First-principles data

PBEsol run on rhombohedral Mg₄RhPd₂Au (space group R3̄m), (112̄0) surface plane, 11.1-Å-thick slab finished: surface energy γ = 1.26 J/m^2
r2SCAN+SOC run on orthorhombic W₅Ag (space group Cmmm), (010) surface plane, 13.9-Å-thick slab finished: surface energy γ = 4.42 J/m^2